1. CrB-type calcium monosilicide in Cmcm, (001) biaxial strain, ε = +1.6%: DFT-PBEsol first-shell Ca bond distance (max.) 3.837 angstrom, strain component in the direction normal to (001) -0.677 %